Simulation summary

AM05 predicts that Sr3Ga2As4 (space group C2/m) (remark: doubtful: it includes the strain energy of another functional's geometry) has an E_f of -0.88 eV per atom. PET-OMat-S (machine-learned potential) predicts that Ge₅Ni₄Ti (space group P4/mmm, tetragonal) has an elastic constant C11 of 153.4 GPa, an elastic constant C12 of 93.54 GPa, an elastic constant C13 of 111.0 GPa, an elastic constant C33 of 129.3 GPa and an elastic constant C44 of -31.69 GPa.